Calculated properties

H-covered Si(111), neutral S atom on Si's site, 1.15 nm² supercell | RPBE//r2SCAN+rVV10 (remark: r2SCAN+rVV10 missed its lab check) | E_seg, L8 → L2 (negative if favorable): 0.13 eV | layer-8-to-layer-3 segregation energy, negative if favored: 0.06 eV | 8th-to-top-layer segregation energy including loss of the site's H as ½ H₂(g), negative if favoured: -1.43 eV